BaSrFe4P2As2 in Amm2 by TPSS (remark: doubtful: it includes the strain energy of another functional's geometry) -> ΔH$_{mix}$ relative to SrFe$_2$PAs (I4mm) and BaFe$_2$PAs (I4mm) 9.155 meV per atom